| formula | space group | system | functional | remark | result |
|---|---|---|---|---|---|
| Cu3Sn | P63/mmc | Mn substituting for Cu, 5.56% Mn | hybrid DFT (HSE06) | - | D(E) averaged from about 0.4 eV below to about 0.4 eV above E<sub>F</sub> 0.233 states/eV per atom; spin polarisation of the electronic states near the Fermi level 1.02 %; total spin moment per cell 4.213 μ_B; largest atomic spin magnetic moment 4.312 μ_B |
| Sr<sub>2</sub>Pt<sub>4</sub>PdGa<sub>3</sub> | P-4m2, #115 | - | DFT (PBEsol) | - | D(E) averaged from about 0.4 eV below to about 0.4 eV above E<sub>F</sub> 0.419 states/eV per atom |
| MnPdNi<sub>3</sub> | Cm, #8 | - | DFT (PBEsol) | - | D(E) averaged from about 0.4 eV below to about 0.4 eV above E<sub>F</sub> 1.659 states/eV per atom; spin polarisation of the electronic states near the Fermi level -11.22 %; largest atomic spin magnetic moment 1.197 μ_B |
| Cu<sub>3</sub>NiTe<sub>3</sub>Se | R3m, #160 | - | DFT (r2SCAN) | - | D(E) averaged from about 0.4 eV below to about 0.4 eV above E<sub>F</sub> 0.708 states/eV per atom; modulus of rigidity (Hill average) 11.82 GPa; Hill-averaged Young's modulus 31.44 GPa; mixing energy relative to Cu<sub>3</sub>NiTe<sub>4</sub> and Cu<sub>3</sub>NiSe<sub>4</sub> in the P-43m structure -5.423 meV per atom; Poisson's ratio (Voigt–Reuss–Hill average) 0.330; longitudinal wave velocity of the polycrystalline aggregate 2.697 km/s |
| CaLa2CSn | P4/mmm | neutral Sn vacancy, 30-atom cell | DFT (PBEsol) | - | D(E) averaged from about 0.4 eV below to about 0.4 eV above E<sub>F</sub> 0.486 states/eV per atom |
| Ti<sub>2</sub>CrRh<sub>2</sub>CoAl<sub>2</sub> | P-4m2, #115 | - | DFT (r2SCAN) | - | D(E) averaged from about 0.4 eV below to about 0.4 eV above E<sub>F</sub> 0.574 states/eV per atom; largest atomic spin magnetic moment 2.568 μ_B |
| Mg<sub>5</sub>Ag<sub>6</sub>Al | C2/m, #12 | Mg-site Sn (site 3 of 3), 1 in every 10 substituted | DFT (PBEsol) | - | D(E) averaged from about 0.4 eV below to about 0.4 eV above E<sub>F</sub> 0.255 states/eV per atom |
| L12 Fe<sub>3</sub>Pt | - | Fe-site Ge, 1 in every 24 substituted | vdW-DF2 | doubtful: the cells may differ in a second way, such as a distortion that only some of them made, so their differences needn't come from the stated change | D(E) averaged from about 0.4 eV below to about 0.4 eV above E<sub>F</sub> 1.176 states/eV per atom; spin polarisation of the electronic states near the Fermi level -36.45 %; total spin moment per cell 61.41 μ_B; largest atomic spin magnetic moment 2.589 μ_B |
| Ti4V2C3N3 | P3m1 | O substituting for N (site 2 of 3), 11.1% O | hybrid DFT (HSE06) | - | D(E) averaged from about 0.4 eV below to about 0.4 eV above E<sub>F</sub> 0.281 states/eV per atom |
| Sc<sub>3</sub>Ir<sub>2</sub>In<sub>3</sub> | P-62m, #189 | - | DFT (LDA) | - | D(E) averaged from about 0.4 eV below to about 0.4 eV above E<sub>F</sub> 0.618 states/eV per atom |
| CaLaPt4Sn2 | P-6m2 | In substituting for Sn, 1 in 8 | v2-sregTM | - | D(E) averaged from about 0.4 eV below to about 0.4 eV above E<sub>F</sub> 0.495 states/eV per atom |
| infinite-layer SrCuO<sub>2</sub> | P4/mmm, #123 | Sr-site Pb, 1 in every 8 substituted | DFT (PBEsol) | - | D(E) averaged from about 0.4 eV below to about 0.4 eV above E<sub>F</sub> 0.266 states/eV per atom |
| BaSr<sub>3</sub>Pd | Pm-3m, #221 | Ba-site K, 1 in every 8 substituted | DFT (r2SCAN) | - | D(E) averaged from about 0.4 eV below to about 0.4 eV above E<sub>F</sub> 0.827 states/eV per atom |
| Ca<sub>2</sub>NbNi<sub>3</sub>As<sub>4</sub> | P-4m2, #115 | neutral As-site vacancy (site 3 of 3), 30 atoms per supercell | DFT (PBEsol) | - | D(E) averaged from about 0.4 eV below to about 0.4 eV above E<sub>F</sub> 0.568 states/eV per atom |
| Ca<sub>2</sub>Ni<sub>2</sub>GaC | Immm, #71 | - | DFT (r2SCAN) | - | D(E) averaged from about 0.4 eV below to about 0.4 eV above E<sub>F</sub> 0.401 states/eV per atom |
| ZrTiTa2N4 | Pmm2 | under -1% of biaxial strain in the (001) plane (on the ordered crystal's own axes) | DFT (PBEsol) | - | D(E) averaged from about 0.4 eV below to about 0.4 eV above E<sub>F</sub> 0.359 states/eV per atom |
| Tl<sub>2</sub>Fe<sub>3</sub>S<sub>4</sub> | Ibam, #72 | Tl-site Zn, 12.5% Zn doping | DFT (LDA) | - | D(E) averaged from about 0.4 eV below to about 0.4 eV above E<sub>F</sub> 0.729 states/eV per atom |
| La8AsTe4S3 | R-3m | Br substituting for S, 1 in 6 | DFT (PBEsol) | - | D(E) averaged from about 0.4 eV below to about 0.4 eV above E<sub>F</sub> 0.519 states/eV per atom |
| Ba<sub>2</sub>PtNi | R3m, #160 | neutral Ni-site vacancy, 28 atoms per supercell | DFT (PBEsol) | - | D(E) averaged from about 0.4 eV below to about 0.4 eV above E<sub>F</sub> 0.867 states/eV per atom; total spin moment per cell 0.000 μ_B; largest atomic spin magnetic moment 0.000 μ_B |
| Sr3Ta4O12 | Im-3 | neutral Ta vacancy, 38-atom cell | DFT (r2SCAN) | - | D(E) averaged from about 0.4 eV below to about 0.4 eV above E<sub>F</sub> 0.176 states/eV per atom |
| 1T-vanadium disulfide | - | S-site F, 25% F doping | rVV10 | - | D(E) averaged from about 0.4 eV below to about 0.4 eV above E<sub>F</sub> 0.710 states/eV per atom; spin polarisation of the electronic states near the Fermi level 57.61 %; total spin moment per cell 2.517 μ_B; largest atomic spin magnetic moment 1.682 μ_B |
| Co<sub>3</sub>Sn<sub>2</sub>S<sub>2</sub> | R-3m, #166 | neutral Sn-site vacancy (6-fold site), 28 atoms per supercell | WC | - | D(E) averaged from about 0.4 eV below to about 0.4 eV above E<sub>F</sub> 0.576 states/eV per atom; total spin moment per cell 0.000 μ_B; largest atomic spin magnetic moment 0.000 μ_B |
| MgYRh<sub>2</sub>SnSi | C2/m, #12 | - | optB88-vdW | - | D(E) averaged from about 0.4 eV below to about 0.4 eV above E<sub>F</sub> 0.481 states/eV per atom |
| YPo | Fm-3m, #225 | Po-site Bi, 25% Bi doping | DFT (PBEsol) | - | D(E) averaged from about 0.4 eV below to about 0.4 eV above E<sub>F</sub> 0.557 states/eV per atom |